Calculations on a sheet of ZrS2 [R-3m] (1 layer) with DFT (LDA) yield an electron affinity of 5.53 eV.
Calculations on a neutral native Ag interstitial in PdAg8 [I4/mmm, no. 139] (27-atom cell) with DFT (LDA) (remark: doubtful) yield a density of states within about 0.4 eV of the Fermi level of 0.232 states/eV per atom.
Calculations on LaAuGa2 [Cmcm, no. 63] with DFT (r2SCAN) yield a bulk modulus of 86 GPa.
With hybrid DFT (HSE06), we obtain for a (010) slab of Ta2Rh3 [Fdd2, no. 43] (13.1 Å film) a density of states within about 0.2 eV of the Fermi level of 0.567 states/eV per atom.
With hybrid DFT (HSE06), we obtain for a (110) slab of CaZn2Al2 [P4/nmm, no. 129] (8.3 Å film) (remark: doubtful: it includes the strain energy of another functional's geometry) a surface energy of 1.06 J/m².
With LAK, we obtain for MgHfPt2SbAs [Fdd2, no. 43] (remark: doubtful: it includes the strain energy of another functional's geometry) an energy of mixing from MgHfPt2Sb2 and MgHfPt2As2 in the I-42d structure of 16.99 meV/atom.
With HISS, we obtain for a (100) film of Pd7In (about 8 Å thick, with Al for the outermost In) a density of states within about 0.2 eV of the Fermi level of 0.630 states/eV per atom.
Calculations on Mg3Cd3La8Ge2 [I4/mmm, no. 139] with hybrid DFT (HSE06) yield a calculated band gap of 0.00 eV.
With DFT (PBEsol), we obtain for YRh2As2 [P4/nmm] a density of states within about 0.2 eV of the Fermi level of 0.585 states/eV per atom.
Calculations on substitutional Ag on the Mo site in wolframite-type magnesium molybdate [P2/c, no. 13] (1 in 4) with hybrid DFT (HSE06) (remark: doubtful: it includes the strain energy of another functional's geometry) yield a substitution energy of 13.24 eV.
Calculations on a neutral vacancy on the Fe sublattice (site 1 of 2) in FeNi2 [P-62m, no. 189] (27-atom cell) with DFT (PBEsol) yield a density of states within about 0.4 eV of the Fermi level of 1.006 states/eV per atom, a spin polarisation near the Fermi level of -43.31 %, a net spin moment of the cell of 32.46 μB and a largest spin moment on one atom of 2.773 μB.
Calculations on a (010) slab of SrSnS2 [P2_1/m, no. 11] (6.2 Å film) with EV93 yield an ionization potential of 4.01 eV.